First-principles data

Al3Pd2Pr(11-21) (space group P6/mmm) | r2SCAN meta-GGA | surface energy: 1.51 J/m2
calciotantite (Ta4CaO11), (11-20) face | r2SCAN meta-GGA | surface energy: 1.05 J/m2
PrPd5Al2 (space group I4/mmm), (116) surface | r2SCAN meta-GGA | surface energy: 1.49 J/m2
CdAu2Ti(331) (space group Fm-3m) | DFT (PBEsol) | surface energy: 1.37 J/m2
AlNb12Ge2Te(111) (space group Fm-3) | DFT (PBEsol) | surface energy: 1.87 J/m2
ZnSe(100) | r2SCAN meta-GGA | surface energy: 0.60 J/m2; vs experimental value: ZnSe (F-43m): surface energy = 0.6 J/m² ((110) face, fracture energy, fracture experiments)
Ir2NiW(001) (space group Cmcm), spin polarisation off | DFT (PBEsol) | surface energy: 2.73 J/m2
SnSrP(110) (space group P4/nmm) | r2SCAN meta-GGA | surface energy: 0.42 J/m2
AlMgLiH6(01-11) (space group P321) | r2SCAN meta-GGA | surface energy: 0.65 J/m2
rock-salt SnSe (space group Fm-3m), (100) surface | r²SCAN+rVV10 | surface energy: 0.34 J/m2
YRh3C (space group Pm-3m), (110) surface | r2SCAN meta-GGA | surface energy: 2.01 J/m2
GaNb6Te(211) (space group Pm-3) | DFT (PBEsol) | surface energy: 2.10 J/m2
alpha-AlNaH4(112) | r2SCAN meta-GGA | surface energy: 0.24 J/m2
Nb3GeC(131) (space group Cmcm) | r2SCAN meta-GGA | surface energy: 2.19 J/m2
Pd6PrSi4(0001) (space group P-6m2) | r2SCAN meta-GGA | surface energy: 1.43 J/m2
ZrCuGe (space group Pnma), (013) surface | r2SCAN meta-GGA | surface energy: 1.79 J/m2
Pd2OCl2(001) (space group I41/amd) | r2SCAN meta-GGA (remark: may be polar) | surface energy: 0.73 J/m2
Nb12AlGe2Sb (space group Fm-3), (211) surface | DFT (PBEsol) | surface energy: 2.14 J/m2
Li2CdGe (space group F-43m), (100) surface | r2SCAN meta-GGA | surface energy: 0.75 J/m2
Pd2PrSi2(116) (space group I4/mmm) | r2SCAN meta-GGA | surface energy: 1.41 J/m2
ZnTe (space group F-43m), (211) surface | r2SCAN meta-GGA | surface energy: 0.48 J/m2; vs experimental value: ZnTe (F-43m): surface energy = 0.56 J/m² ((110) face, fracture energy, fracture experiments)
rock-salt CsCl (space group Fm-3m), (100) surface | r²SCAN+rVV10 | surface energy: 0.16 J/m2
PrRh2Si2 (space group I4/mmm), (105) surface | r2SCAN meta-GGA | surface energy: 1.61 J/m2
perovskite KNiF3 (space group Pm-3m), (110) surface | r²SCAN+U | surface energy: 0.79 J/m2
Ru3ThC(221) (space group Pm-3m) | r2SCAN meta-GGA | surface energy: 2.31 J/m2
SnYP2(0001) (space group R-3m), another cut of the same face | r2SCAN meta-GGA | surface energy: 1.18 J/m2
Sn2NaP2(01-12) (space group R-3m) | r2SCAN meta-GGA | surface energy: 0.55 J/m2
antiperovskite InNd3C(110) | r2SCAN meta-GGA | surface energy: 1.05 J/m2
c-BN(110) | r2SCAN meta-GGA | surface energy: 2.98 J/m2
CuLa3Ge2(100) (space group Pnma) | r2SCAN meta-GGA | surface energy: 0.91 J/m2
GaP(311) | r2SCAN meta-GGA (remark: may be polar) | surface energy: 1.14 J/m2; vs experimental value: GaP (F-43m): surface energy = 0.94 J/m² ((110) face, fracture energy, fracture experiments)
CuLaGe2(001) (space group Cmcm) | r2SCAN meta-GGA | surface energy: 0.98 J/m2